First-principles data

formula	space group	method	maximum local moment m<sub>max</sub> [μ_B]	magnetization [T]	Fermi-level spin polarization magnitude [%]	energy by which FM order is favored over the best competing order [meV per magnetic atom]
Ni3Pd4	C2/m	r²SCAN	1.06	0.49	73	41